HfTiWSn (space group P4mm, tetragonal)
functional: r²SCAN+SOC
volume: 18.5 Å³ per atom